Q: What does rev-vdW-DF2 give for RhHF5/RhAl(110) with mixed Al/Rh termination (remark: the surface itself rearranges; some starts fell apart, so it may be short-lived)?
A: The internal Rh-H bond length of the adsorbate is 1.75 angstrom.